Calculated properties

Task: estimate the r²SCAN result for SnZr4B2N2 [#156].
Answer: formation energy -1.34 eV/atom

Task: estimate the r²SCAN result for the tetragonal diiron boride (111) surface.
Answer: surface energy 2.84 J/m2

Q: What does r²SCAN give for CsMgB3F12 [#148]?
A: The formation energy is -3.27 eV/atom.

Task: estimate the r²SCAN result for SrY2Sc2HfO12 [#8].
Answer: net magnetic moment 0.00 μB/atom

Q: What does HSE give for InPtNb [#216]?
A: The calculated band gap is 1.02 eV.

Q: What does r²SCAN, against HSE06's band edges give for nitrogen at the oxygen position (NO) in Sc2AuAgO4 [#59]?
A: The dopant acceptor level above the valence-band top is 0.74 eV and the defect's deepest level, from the nearer band edge is 0.74 eV.

Task: estimate the the study of a defect (r²SCAN, against HSE06's band edges) result for the hydrogen interstitial (H_{i}) in Nb14InLi13O28 [#146].
Answer: defect's formation energy in mid-gap, under the growth that favours it 1.83 eV

Q: What does r²SCAN give for interstitial He in Zr4Ta4N11 [C2/m] (remark: in a cell of 38 atoms)?
A: The binding energy of one added He atom is -0.01 eV and the volume that one added He atom takes up is 0.6 Å³.

Q: What does HSE give for bismuth dioxide [#52]?
A: The formation energy is -0.91 eV/atom.

Q: What does r²SCAN+U give for Ta4Ni3Ba8O24 [#166]?
A: The density is 7.11 g/cm³ and the energy above competing phases is 25 meV/atom.

Q: What does r²SCAN give for TlNbO4 [C2/c]?
A: The volume is 12.4 Å³/atom.

Task: estimate the GGA-PBEsol result for ordered TiFe2Ge0.5Si0.5 [#123].
Answer: bulk modulus 243 GPa